DFT results

| Crystal | Functional | Remark | Thermodynamic threshold energy at 0 K [eV] |
|---|---|---|---|
| gas-phase ion-pair formation e⁻ + BCl2(NMe2) → BCl(NMe2)⁺ + Cl⁻ + e⁻ | B2GP-PLYP-D3(BJ)//ωB97X-D3(BJ) | not checked against measurements | 7.92 |
| gas-phase reaction e + WF2Cl2 → WF2Cl + Cl⁺ + 2e | ωB97M-V//ωB97X-D3(BJ) | not checked against measurements | 16.72 |
| the gas-phase ion-pair formation e⁻ + HfH3(SH) → HfH3⁺ + SH⁻ + e⁻ | r2SCAN-D4//ωB97X-D3(BJ) | not checked against measurements | 9.53 |
| gas-phase dissociative electron attachment e⁻ + BMe2(NH3) → BMe(NH3) + CH3⁻ | B2GP-PLYP-D3(BJ)//ωB97X-D3(BJ) | not checked against measurements | 3.71 |
| gas-phase ion-pair formation e⁻ + BHEt → BH⁻ + C2H5⁺ + e⁻ | PBE0-D3(BJ)//ωB97X-D3(BJ) | not checked against measurements | 11.49 |
| reaction FeBr(CO)(g) + e⁻ → FeBr⁺(g) + CO(g) + 2e⁻ | ωB97M-V//ωB97X-D3(BJ) | not checked against measurements | 9.31 |
| dissociative ionization of gaseous Ir(C2H4)(CO) by electron impact to give Ir(CO) + C2H4⁺ + 2 e⁻ | B2GP-PLYP-D3(BJ)//ωB97X-D3(BJ) | not checked against measurements | 11.98 |
| loss of I⁻ from TeHI on gas-phase electron attachment to leave neutral TeH | ωB97M-V//ωB97X-D3(BJ) | not checked against measurements | -1.47 |
| gas-phase dissociative ionization e⁻ + SiMe2F(NHSiMe3) → SiMe2F⁺ + NHSiMe3 + 2 e⁻ | B2GP-PLYP-D3(BJ)//ωB97X-D3(BJ) | not checked against measurements | 11.86 |
| the gas-phase dissociative ionization e⁻ + VO2(OH) → VO2 + OH⁺ + 2 e⁻ | ωB97M-V//ωB97X-D3(BJ) | not checked against measurements; unsure, as CCSD(T) disagrees | 17.44 |
| the gas-phase ion-pair formation e⁻ + GaH2(NHtBu) → GaH2⁻ + NHtBu⁺ (rearranged) + e⁻ | B2GP-PLYP-D3(BJ)//ωB97X-D3(BJ) | not checked against measurements | 7.64 |
| the gas-phase dissociative electron attachment e⁻ + Pd(allyl)F → Pd(allyl) + F⁻ | ωB97M-V//ωB97X-D3(BJ) | not checked against measurements | 0.98 |
| gas-phase ion-pair process e⁻ + Fe(CO)2(NO)2 → Fe(CO)2(NO)⁺ + NO⁻ + e⁻ | r2SCAN-D4//ωB97X-D3(BJ) | not checked against measurements | 9.95 |
| gas-phase dissociative electron attachment e⁻ + SiCpMe3 → SiMe3⁻ + Cp | ωB97M-V//ωB97X-D3(BJ) | not checked against measurements | 2.38 |
| gas-phase ion-pair process e⁻ + TaO(OH) → TaO⁺ + OH⁻ + e⁻ | PBE0-D3(BJ)//ωB97X-D3(BJ) | not checked against measurements | 11.26 |
| the gas-phase dissociative electron attachment e⁻ + SbHBr → SbH⁻ + Br | PBE0-D3(BJ)//ωB97X-D3(BJ) | not checked against measurements | 1.45 |
| F-atom loss on electron ionization of gaseous ZrF3(OH) (products: ZrF2(OH)⁺ + F + 2 e⁻) | r2SCAN-D4//ωB97X-D3(BJ) | not checked against measurements | 13.99 |
| dissociative ionization of gaseous Ru(CO)4(NH3) by electron impact to give Ru(CO)4 + NH3⁺ + 2 e⁻ | B2GP-PLYP-D3(BJ)//ωB97X-D3(BJ) | not checked against measurements | 10.97 |
| the gas-phase dissociative electron attachment e⁻ + AlMe2(NSi2H6) → AlMe(NSi2H6)⁻ + CH3 | ωB97M-V//ωB97X-D3(BJ) | not checked against measurements | 2.16 |
| loss of I⁻ from RhI4 on gas-phase electron attachment to leave neutral RhI3 | B2GP-PLYP-D3(BJ)//ωB97X-D3(BJ) | not checked against measurements; a ground state's spin is unsure | -1.40 |
| gas-phase reaction e + GeF(NH2)2 → Ge(NH2)2 + F⁺ + 2e | ωB97M-V//ωB97X-D3(BJ) | not checked against measurements | 20.65 |
| gas-phase dissociative ionization e⁻ + Ta(CH2Ph)Cl4 → TaCl4⁺ + CH2Ph + 2 e⁻ | PBE0-D3(BJ)//ωB97X-D3(BJ) | not checked against measurements | 9.12 |
| gas-phase ion-pair formation e⁻ + GeMe(OMe) → Ge(OMe)⁺ + CH3⁻ + e⁻ | CCSD(T)//ωB97X-D3(BJ) | not checked against measurements | 9.21 |
| gas-phase reaction e + OsO2Cl → OsOCl + O⁺ + 2e | CCSD(T)//ωB97X-D3(BJ) | not checked against measurements; a large triples correction; includes a large, rough spin-orbit shift | 19.45 |